Calculated properties

We ran r2SCAN on a near-interface Ge dangling bond backed by three Ge, Al₂O₃ on Ge(001) (0.7 Å into the Ge from interface 1, the upper (001) face of Ge against Al2O3, total charge 0, reaction: Ge-H + H′2 → Ge-H′ + HH′) (remark: one path at one site in one model; an end point may not be fully relaxed; not checked against measurements) and found that its final-state energy minus the summed energies of the separate neutral passivated site and gas-phase H₂ molecule is 0.09 eV.

We ran HSE06 on a near-interface Si dangling bond backed by three C, SiO₂ on 4H-SiC(11-20) (0.8 Å into the 4H-SiC from interface 1, total charge 0, reaction: Si-H + H′2 → Si-H′ + HH′) (remark: one path at one site in one model; an end point may not be fully relaxed; the products have a lower arrangement; this method missed its lab check) and found that its final-state energy minus the summed energies of the separate neutral passivated site and gas-phase H₂ molecule is 0.22 eV.